First-principles data

| Crystal | Space group | Case | measured | Theory | Remark | Ionization energy [eV] |
|---|---|---|---|---|---|---|
| HfSiC2 | R3m | (11-20) surface, 9.9 Å film | - | PBE | - | 3.71 |
| Sb2OS2 | P4/nmm | sheet, number of layers: 1 | - | LDA | - | 4.73 |
| Sc5InN6 | Cmmm | (010) surface, 13.7 Å film | - | PBE | - | 3.91 |
| Ga3AsSb2 (010) | Imm2 | 12.9 Å thick | - | PBEsol+D3(BJ) | - | 4.50 |
| WMo2S6 | Cm | sheet, 2 ML | - | HSE06@PBE | doubtful | 5.57 |
| Rh2O3 (0001) | R-3c | 9.3 Å thick | - | WC | - | 4.99 |
| ferroelectric LiTaO3 (11-20) | - | 10.3 Å thick | - | PW91 | - | 6.82 |
| orthorhombic BaI2 | Pnma | (001) surface, 5.3 Å film | - | PBEsol | - | 6.79 |
| BAlAsSb | P3m1 | (11-20) surface, 3.8 Å film | - | PBEsol | - | 5.11 |
| HfO2 (100) | Pca21 | 7.8 Å thick | - | HSE06@PBE | - | 8.45 |
| MgZn2S3 | - | (010) film, thickness ≈ 12 Å, indexed as {110} in the underlying cubic cell, Te substituted for the outermost S | - | revPBE+D3(BJ) | - | 4.39 |
| Bi2O2S (100) | I4/mmm | 7.6 Å thick | - | PBEsol | - | 4.98 |
| CsCl-type RbCl (110) | - | 16.5 Å thick | - | PBE+D3(BJ) | - | 5.47 |
| ordered PbS0.5Se0.5 (110) | P4/mmm | 9.0 Å thick | - | TPSS | - | 4.27 |
| AlN (10-10) | - | 13.5 Å thick | AlN (P63mc): ionisation energy = 9.5 eV (air-exposed epitaxial film, unchanged after sputter and anneal, synchrotron ARUPS) | HSE06@PBE | - | 6.59 |
| LiAgTa2Te6 (010) | C2/m | 7.3 Å thick | - | PBEsol | - | 4.90 |
| rhombohedral GeTe (11-20) | - | 12.5 Å thick | - | HSE06@PBE | - | 4.79 |
| InBP2 (11-20) | P3m1 | 3.6 Å thick | - | PBEsol | - | 5.29 |
| ordered CaCl1.5Br0.5 (11-20) | P-6m2 | 4.7 Å thick | - | r2SCAN | - | 7.02 |
| GeO2 | - | (001) film, ~7 Å thick, outermost Ge replaced by Ti | - | PBE | - | 5.44 |
| KI | Pm-3m | (110) surface, 12.3 Å film | KI (Fm-3m): ionisation energy = 7.19 eV (photoelectric threshold) | r2SCAN | - | 5.28 |
| 6H-CdI2 | P3m1 | sheet, 2 ML | - | HSE06 | - | 6.93 |
| MoSeTe | - | neutral Vac_Te in a sheet, supercell size: 36 atoms | - | PBE | doubtful | 5.48 |
| Cd2PI (11-20) | P3m1 | 6.5 Å thick | - | PBE0@PBE | - | 6.19 |
| 2H-InAs (10-10) | - | 7.4 Å thick | InAs (F-43m): ionisation energy = 5.3 eV (photoemission threshold) | PBEsol | - | 4.92 |
| ordered Sn0.5Ge0.5N (010) | Ima2 | 11.7 Å thick | - | LDA | - | 4.84 |
| CoNbO4 | C2/m | (100) surface, 11.5 Å film | - | PBE | - | 6.82 |
| B1 ZnO (001) | - | 13.0 Å thick | ZnO (P63mc): ionisation energy = 7.82 eV (photothreshold) | HSE06@PBE | - | 6.62 |
| Li4NH | I41/a | (001) surface, 4.9 Å film | - | HSE06@PBE | - | 3.34 |
| rock-salt CaSe (110) | - | 8.3 Å thick | - | MS2 | - | 4.59 |
| As2Se3 | P21/c | sheet, 2 ML | - | PBEsol+D3(BJ) | - | 5.11 |
| CdMnTe2 (11-20) | R3m | 4.6 Å thick | - | PBE | not the ground state | 4.78 |